Computed values

[r2SCAN] amorphous InGaZnO4 (a-InGaZnO4), Zn atom (neighbours O at 1.97, 1.99, 2.01, 2.09 and 2.30 Å; nearest metal Ga at 2.95 Å; 2.18 Å from the defect) at interstitial H (charge +1; as a hydroxyl; nearest metals Zn at 2.2 Å, Zn at 2.4 Å, Zn at 2.7 Å, In at 2.7 Å and In at 2.9 Å) (remark: not checked against measurements; a learned potential made the glass; without the cell's charged background, about 0.2 eV higher per unit of positive charge; with the core hole its sign may differ): initial-state Zn 1s binding-energy shift (relative to its element's mean in the defect-free film) = 0.04 eV, initial-state Zn 1s binding-energy shift (relative to the same atom without the defect) = 0.61 eV